DFT results

orthorhombic antipolar Hf0.5Zr0.5O2 (space group No. 61, Pbca) containing lanthanum on 6.25% and phosphorus on 6.25% of its cation sites, cell and ions relaxed to zero stress, single Hf14Zr14La2P2O64 SQS cell; r2SCAN+rVV10 (remark: not checked against measurements; the polar phase is strongly distorted; a more distorted form of the stress-free polar phase is lower); energy referenced to the polar Pca21 structure: -19.7 meV per formula unit
orthorhombic antipolar ZrO2 (space group No. 61, Pbca) containing yttrium on 9.38% and vanadium on 9.38% of its cation sites, cell and ions relaxed to zero stress, single Zr26Y3V3O64 SQS cell; HSE06 on r2SCAN+rVV10 geometries (remark: not checked against measurements; the polar phase is strongly distorted); energy referenced to the polar Pca21 structure: 51.4 meV per formula unit
antipolar Pbca phase of Hf0.25Zr0.75O2 with Sc substituted on 12.5% of the cation sites and 3.12% of the O sites vacant for charge compensation, cell and ions relaxed to zero stress, single Zr21Hf7Sc4O62 SQS cell; HSE06 on r2SCAN+rVV10 geometries (remark: not checked against measurements); energy referenced to the polar Pca21 structure: -1.0 meV per formula unit
non-polar orthorhombic (Pbcn) Hf0.75Zr0.25O2 with Ti on 3.12% of the cation sites, stress-free, one quasi-random Hf23Zr8TiO64 cell; DFT (LDA) (remark: not checked against measurements); energy referenced to the polar Pca21 structure: 123.0 meV per formula unit
Ho-doped tetragonal (P42/nmc) HfO2 with Ho on 12.5% of cation sites and compensating vacancies on 3.12% of O sites, cell and ions relaxed to zero stress, single Hf28Ho4O62 SQS cell; DFT (LDA) (remark: the same calculation in r2SCAN+rVV10 missed its lab check; the tetragonal cell is distorted, and is tetragonal only on average); energy referenced to the polar Pca21 structure: -20.1 meV per formula unit
antipolar Pbca phase of Hf0.5Zr0.5O2 with Pr substituted on 6.25% of the cation sites and 1.56% of the O sites vacant for charge compensation, cell and ions relaxed to zero stress, single Hf15Zr15Pr2O63 SQS cell; r2SCAN+rVV10 (remark: not checked against measurements); energy referenced to the polar Pca21 structure: -10.6 meV per formula unit
non-polar orthorhombic (Pbcn) Hf0.5Zr0.5O2 with Y on 3.12% of the cation sites and H on 1.56% of the anion sites, stress-free, one quasi-random Zr16Hf15YO63H cell; DFT (PBEsol) (remark: not checked against measurements); energy referenced to the polar Pca21 structure: 93.8 meV per formula unit
monoclinic P21/c phase of ZrO2 with 3.12 cat.% Sr, a compensating O-vacancy site fraction of 1.56% and an uncompensated one of 3.12%, cell and ions relaxed to zero stress, single Zr31SrO61 SQS cell; DFT (r2SCAN) (remark: not checked against measurements); energy referenced to the polar Pca21 structure: -28.8 meV per formula unit
tetragonal HfO2:Mg,Mo (P42/nmc, 3.12% Mg and 3.12% Mo relative to all cations), cell and ions relaxed to zero stress, single Hf30MgMoO64 SQS cell; HSE06 on r2SCAN+rVV10 geometries (remark: the same calculation in r2SCAN+rVV10 missed its lab check); energy referenced to the polar Pca21 structure: 43.2 meV per formula unit
monoclinic (P21/c) HfO2 with Y on 6.25% of the cation sites and W on 3.12% of the cation sites, stress-free, one quasi-random Hf29Y2WO64 cell; r2SCAN+rVV10 (remark: not checked against measurements); energy referenced to the polar Pca21 structure: -35.5 meV per formula unit
S-for-anion substituted P42/nmc Hf0.5Zr0.5O2, 1.56% of the anion sites, cell and ions relaxed to zero stress, single Hf16Zr16O63S SQS cell; DFT (PBEsol) (remark: the same calculation in r2SCAN+rVV10 missed its lab check; the tetragonal cell has distorted in this method); energy referenced to the polar Pca21 structure: 54.2 meV per formula unit
Sr/Ta co-substituted ZrO2 (monoclinic, P21/c) with cation fractions of 3.12% and 6.25%, respectively, cell and ions relaxed to zero stress, single Zr29Ta2SrO64 SQS cell; HSE06 on r2SCAN+rVV10 geometries (remark: not checked against measurements); energy referenced to the polar Pca21 structure: -55.4 meV per formula unit
nonpolar orthorhombic Pbcn polymorph of HfO2 at cation fractions of 6.25% Si and 6.25% Ce, cell and ions relaxed to zero stress, single Hf28Si2Ce2O64 SQS cell; HSE06 on r2SCAN+rVV10 geometries (remark: not checked against measurements); energy referenced to the polar Pca21 structure: -5.4 meV per formula unit
tetragonal (P42/nmc) HfO2 with Sc on 6.25% of the cation sites and P on 6.25% of the cation sites, stress-free, one quasi-random Hf28Sc2P2O64 cell; DFT (r2SCAN) (remark: the same calculation in r2SCAN+rVV10 missed its lab check; the tetragonal cell is distorted, and is tetragonal only on average); energy referenced to the polar Pca21 structure: -81.8 meV per formula unit
antipolar orthorhombic HfO2 (space group Pbca) doped with La on 6.25% of cation sites and compensating vacancies on 1.56% of O sites, dopants filling successive adjacent cation planes stacked along the polar-phase b axis, σ = 0, Hf30La2O63 supercell; DFT (LDA) (remark: not checked against measurements); energy referenced to the polar Pca21 structure: -16.3 meV per formula unit
monoclinic (P21/c) Hf0.5Zr0.5O2 with Ga on 6.25% of the cation sites and P on 6.25% of the cation sites, stress-free, one quasi-random Hf14Zr14Ga2P2O64 cell; r2SCAN+rVV10 (remark: not checked against measurements); energy referenced to the polar Pca21 structure: -47.9 meV per formula unit
tetragonal ZrO2:Y,W (P42/nmc, 6.25% Y and 3.12% W relative to all cations), cell and ions relaxed to zero stress, single Zr29Y2WO64 SQS cell; DFT (LDA) (remark: the same calculation in r2SCAN+rVV10 missed its lab check); energy referenced to the polar Pca21 structure: -12.0 meV per formula unit
Ho-doped monoclinic ZrO2 (P21/c) with Ho on 12.5% of cation sites and charge-compensating vacancies on 3.12% of O sites, cell and ions relaxed to zero stress, single Zr28Ho4O62 SQS cell; DFT (r2SCAN) (remark: not checked against measurements; a more distorted form of the stress-free polar phase is lower); energy referenced to the polar Pca21 structure: -42.3 meV per formula unit
orthorhombic antipolar HfO2 (space group No. 61, Pbca) containing yttrium on 6.25% and phosphorus on 6.25% of its cation sites, cell and ions relaxed to zero stress, single Hf28Y2P2O64 SQS cell; r2SCAN+rVV10 (remark: not checked against measurements); energy referenced to the polar Pca21 structure: 9.5 meV per formula unit
Na-doped tetragonal (P42/nmc) ZrO2 with Na on 6.25% of cation sites and compensating vacancies on 4.69% of O sites, cell and ions relaxed to zero stress, single Zr30Na2O61 SQS cell; DFT (LDA) (remark: the same calculation in r2SCAN+rVV10 missed its lab check); energy referenced to the polar Pca21 structure: -72.6 meV per formula unit
non-polar orthorhombic (Pbcn) Hf0.5Zr0.5O2 with Al on 12.5% of the cation sites and Mo on 6.25% of the cation sites, stress-free, one quasi-random Hf13Zr13Al4Mo2O64 cell; r2SCAN+rVV10 (remark: not checked against measurements); energy referenced to the polar Pca21 structure: 2.2 meV per formula unit
germanium-doped Hf0.75Zr0.25O2, monoclinic P21/c polymorph, 6.25% cation-site doping, cell and ions relaxed to zero stress, single Hf23Zr7Ge2O64 SQS cell; DFT (r2SCAN) (remark: not checked against measurements); energy referenced to the polar Pca21 structure: -51.4 meV per formula unit
monoclinic (P21/c) HfO2 with La on 12.5% of the cation sites and compensating vacancies on 3.12% of the O sites, with the dopants clustered on neighbouring sites, stress-free, Hf28La4O62 cell; DFT (r2SCAN) (remark: not checked against measurements; the polar phase is strongly distorted); energy referenced to the polar Pca21 structure: -18.9 meV per formula unit